compound & symmetry & theory & result & experimental value \\
\hline
hexagonal Sm$_3$TiSb$_5$ & P6$_3$/mcm & r2SCAN+rVV10 & ε$_2$^inter(0.5 eV) 25; ε$_2$^inter(0.75 eV) 31; ε$_2$^inter(1 eV) 23; ε$_2$^inter(1.25 eV) 19; ε$_2$^inter(1.5 eV) 24; ε$_2$^inter(2 eV) 23 & - \\
cubic Rb$_4$KNp$_3$O$_{12}$ & Im$\bar{3}$m & r2SCAN & ΔE$_f$ -2.7 eV per atom & - \\
rhombohedral CsK$_2$VCl$_6$ & R3 & r2SCAN+U+rVV10 & magnetization M 0.2 μB per atom & - \\
orthorhombic Ru$_5$Rh & Amm2 & r2SCAN & d$_{NN}$(Ru–Ru) 2.63 Å; d$_{NN}$(Ru–Rh) 2.65 Å & - \\
monoclinic Cs$_2$TlAsCl$_6$ & P2$_1$/c & r2SCAN+rVV10 & Cs 5p PDOS per atom integrated over occupied states 6.0; DOS-weighted average of E − E$_{VBM}$ over occupied Cs 5p states -8.37 eV; Tl 6s PDOS per atom integrated over occupied states 1.9; DOS-weighted average of E − E$_{VBM}$ over occupied Tl 6s states -4.44 eV; Tl 6p PDOS per atom integrated over occupied states 0.9; As 4s PDOS per atom integrated over occupied states 1.9 & - \\
Ba2CePuO6 & P21/c & r2SCAN & cell volume per atom 17 Å³ per atom & - \\
monoclinic TaVCo$_2$Sn$_2$ & Pm & HSE06 & calculated min. direct gap 1.42 eV; calculated energy gap including spin-orbit interaction 1.28 eV; calculated lowest direct bandgap including spin-orbit interaction 1.40 eV & - \\
tetragonal Ba$_2$NiIr$_3$Sn$_4$ & P$\bar{4}$m2 & r2SCAN & ΔE$_f$ -0.4 eV per atom & - \\
Ba2Cu3CmO6 & P4/mmm & r2SCAN+U & avg. Bader vol. (Ba) 23.8 Å3; avg. Bader vol. (Cu) 13.9 Å3; ⟨V$_{Bader}$⟩(Cm) 15.9 Å3; avg. Bader vol. (O) 12.5 Å3 & - \\
orthorhombic Sc$_3$Ir & Cmcm & r2SCAN & electronic density of states N(E$_F$) with SO coupling 0.95 per eV per atom; cohesive energy with SOC 5.23 eV per atom & - \\
monoclinic Rb$_2$Pu$_2$VSe$_6$ & C2/m & r2SCAN+rVV10 & d$_{NN}$(V–Se) 2.65 Å; d$_{NN}$(Pu–Se) 2.83 Å; d$_{NN}$(Rb–Se) 3.39 Å & - \\
YV2B6 & P6/mmm & r2SCAN & bulk modulus K 204 GPa & - \\
ZnTiMo(PO4)3 & R3c & r2SCAN+U & bulk modulus K 137 GPa & - \\
double perovskite Ca$_2$MnReO$_6$ & - & r2SCAN+U & rigidity modulus 65.6 GPa; Young's modulus 170 GPa; ν 0.30; crystal density 5.83 g/cm^3; bulk modulus of elasticity 141 GPa; universal elastic anisotropy index 0.12 & - \\
CdK$_2$RbH$_5$ & I4/mcm, tetragonal & r2SCAN & Rb 4p PDOS per atom integrated over occupied states 6.0; DOS-weighted average of E − E$_{VBM}$ over occupied Rb 4p states -10.48 eV; K 3p PDOS per atom integrated over occupied states 6.0; DOS-weighted average of E − E$_{VBM}$ over occupied K 3p states -13.33 eV; Cd 4d PDOS per atom integrated over occupied states 10; DOS-weighted average of E − E$_{VBM}$ over occupied Cd 4d states -7.49 eV & - \\
monoclinic NaNpO$_3$ & Cc & r2SCAN+U & opposite-spin valence band edge below the VBM 1.13 eV; opposite-spin CBM relative to the overall CBM 0.70 eV & - \\
tetragonal ordered LiMgRhIn$_{0.5}$Ga$_{0.5}$ & P$\bar{4}$m2 & r2SCAN & Ga quadrupolar asymmetry parameter η$_Q$ 0.00; magnitude of e²qQ/h at the Ga site 3.62 MHz; highest NQR transition frequency for Ga 1.81 MHz & - \\
tetragonal Mn$_3$Co$_4$Ge & I4/mmm & r2SCAN & cell volume per atom 11 Å³ per atom & - \\
trigonal Ba$_2$MgIn$_6$ & P$\bar{3}$m1 & r2SCAN & d$_{NN}$(In–In) 3.02 Å; d$_{NN}$(Mg–In) 3.07 Å; d$_{NN}$(Ba–In) 3.63 Å & - \\
rhombohedral MgIn$_{12}$Sn$_6$ & R$\bar{3}$ & r2SCAN & cell volume per atom 27 Å³ per atom & - \\
monoclinic TlCoScF$_6$ & C2/m & r2SCAN+U & avg. Bader vol. (Tl) 34.5 Å3; avg. Bader vol. (Co) 9.1 Å3; avg. Bader vol. (Sc) 8.1 Å3; avg. Bader vol. (F) 15.4 Å3 & - \\
tetragonal Mg$_3$Zr & P4/nmm & r2SCAN & mean atoms-in-molecules (AIM) charge on Mg 0.09 e; mean atoms-in-molecules (AIM) charge on Zr -0.27 e & - \\
orthorhombic Sm$_3$Ru & Pnma & r2SCAN & absorption cross section per particle volume (C$_{abs}$/V) for a small sphere immersed in water, 400 to 700 nm 13 μm²/μm³; absorption cross section per particle volume (C$_{abs}$/V) for a small sphere immersed in water, 700 to 1350 nm 5.0 μm²/μm³ & - \\
zircon-type ScPO$_4$ & I4$_1$/amd & r2SCAN & E_above_hull 0.0 meV/atom; atomization energy per atom 6.29 eV per atom; crystal density 3.69 g/cm^3 & density 3.7 g/cm³ (tetragonal) \\